| crystal | space group | case | functional | remark | energy of formation [eV] |
|---|---|---|---|---|---|
| SnPt6Nb | P4/mmm, tetragonal | neutral point defect Pt_Sn, supercell size: 32 atoms, reference: pure elements | GGA-PBEsol | - | 0.59 |
| FeBe12 | I4/mmm, tetragonal | neutral point defect Fe_Be (12-fold site), Be-rich case, periodic cell with 52 atoms | MACE-MPA-0 (machine-learned potential) | - | 0.98 |
| CrN2 | P63/mmc, hexagonal | neutral point defect V_N, N-rich case, periodic cell with 54 atoms | GGA-PBEsol | - | 2.77 |
| MnNi14Sn | P4/mmm | neutral Ni vacancy (site 2 of 5), 32-atom cell, from the pure elements | r²SCAN | doubtful | 1.45 |
| Ti4Cu3Al | P4mm | neutral Ti vacancy (site 3 of 4), 32-atom cell, from the pure elements | MACE-MPA-0 (machine-learned potential) | - | 2.28 |
| Mg5Sr | P4/mmm, tetragonal | neutral point defect V_Mg (site 2 of 3), Mg-rich case, periodic cell with 54 atoms | GGA-PBEsol | doubtful | 0.60 |
| Ag2TeS2Se | Cc, monoclinic | neutral point defect S_Se, supercell size: 48 atoms, reference: pure elements | r2SCAN+SOC | doubtful: it includes the strain energy of another functional's geometry | -0.03 |
| Al4Ga2P3As3 | Pm, monoclinic | neutral point defect V_Al (site 2 of 4), supercell size: 24 atoms, reference: pure elements | PET-OMat-S+D3(BJ) (machine-learned potential) | - | 3.96 |
| Zr3Hf2C2N3 | Cm, monoclinic | neutral point defect V_Zr (next to 3 C and 3 N), supercell size: 30 atoms, reference: pure elements | PET-MAD-S 1.6 (machine-learned potential) | - | 5.42 |
| GaPt9Mg2 | P4/mmm, tetragonal | neutral point defect V_Pt (site 4 of 4), supercell size: 24 atoms, reference: pure elements | r2SCAN-L | doubtful: it includes the strain energy of another functional's geometry | 0.84 |
| Y4SbAsSe2 | P2/m, monoclinic | neutral point defect Y_i, supercell size: 32 atoms, reference: pure elements | r²SCAN | - | 4.60 |
| Au3Pt2Ba | P6/mmm, hexagonal | neutral point defect V_Pt, supercell size: 36 atoms, reference: pure elements | r²SCAN | - | 0.25 |
| RuCr8 | I4/mmm, tetragonal | neutral point defect V_Cr (14-fold site), Ru-rich case, periodic cell with 27 atoms | r²SCAN | - | 2.28 |
| RhRu3La2Ge4 | P-4m2, tetragonal | neutral point defect La_i, supercell size: 30 atoms, reference: pure elements | HSE | doubtful: it includes the strain energy of another functional's geometry | 5.09 |
| NiPdCoMn | P42/mmc, tetragonal | neutral point defect Mn_Co, supercell size: 32 atoms, reference: pure elements | GGA-PBEsol | - | 0.15 |
| TaHf2Mg3N6 | C2/m, monoclinic | neutral point defect V_Mg (site 1 of 2), supercell size: 36 atoms, reference: pure elements | MACE-MPA-0 (machine-learned potential) | - | 1.49 |
| TiTe2 | P63mc, hexagonal | neutral point defect V_Te (site 2 of 2), Te-rich case, periodic cell with 24 atoms | optPBE-vdW | - | 2.44 |
| Ba2In4GeSn3 | P-4m2, tetragonal | neutral point defect Ge_In (site 1 of 3), supercell size: 30 atoms, reference: pure elements | GGA-PBEsol | - | 0.31 |
| In9Zr2 | P-3, trigonal | neutral point defect V_In (10-fold site), In-rich case, periodic cell with 33 atoms | PET-OMat-S (machine-learned potential) | - | 0.54 |
| MgPb2S2Se | P-3m1 | neutral Se-on-Pb antisite, 24-atom cell, from the pure elements | GGA-PBEsol | - | 2.15 |
| Pb4S2SeTe | C2 | neutral Pb-on-Te antisite, 32-atom cell, from the pure elements | MACE-MPA-0 (machine-learned potential) | - | 1.87 |
| Cu2GeSe3 | P31m, trigonal | neutral point defect V_Cu (site 2 of 2), supercell size: 36 atoms, reference: pure elements | HSE | doubtful: it includes the strain energy of another functional's geometry | 0.49 |
| HgCd5S4Te2 | P1, triclinic | neutral point defect V_S (site 4 of 4), supercell size: 24 atoms, reference: pure elements | r²SCAN | - | 1.56 |
| NbTa2N3 | P63/mmc, hexagonal | neutral point defect B_i, supercell size: 48 atoms, reference: pure elements | r²SCAN | - | 3.27 |